DFT results

When a surface O atom (bonded to H and Si, and to Al of the adsorbate; donating an H bond to Cl; level with the adsorbate-free surface's top heavy atom) beside the adsorbed product of the step Al-O-H* + HfCl4 → Al-O-HfCl3* + HCl (earlier: AlMe3 monomer binds at O-H and loses Me as CH4, then H2O replaces the grafted group's Me with OH, releasing CH4 (twice)) on α-cristobalite SiO2 (101) with silanol number αOH = 4.9 nm⁻² (single silanols) (surface coverage 0.61 nm⁻²) is calculated with r²SCAN on r²SCAN+rVV10 geometries (remark: the product may have lower forms), the ground-state Bader charge of O is -1.55 e and the Bader charge on O in the core-hole state, including the charge of the hole is -0.91 e.

We ran DFT (r2SCAN) on the H–N complex (H_i–N_O) in α-alumina in R-3c (charge 0, atom: O with 4 Al at 1.84 to 2.02 Å, 2.7 Å from the defect) and found that its ground-state Bader charge of O is -1.68 e and its shift in the QTAIM atomic charge of O from its value in the defect-free crystal is -0.01 e.